Formula	Case	Method	Remark	E(0/-1) - E<sub>VBM</sub> [eV]
ferroelectric orthorhombic HfO<sub>2</sub>	complex formed by a Hf-site vacancy and F replacing O	r2SCAN	the host may rearrange around F_O–v_Hf(0); F_O–v_Hf can rearrange into a lower defect	0.94